{"compound": "K2Na2CuPdS4", "space_group": "Cm", "method": "AM05", "remark": "doubtful: it includes the strain energy of another functional's geometry", "excess enthalpy over a mechanical mixture of Cmc21 KNaPdS2 and Cmc21 KNaCuS2 [meV/atom]": 1.539}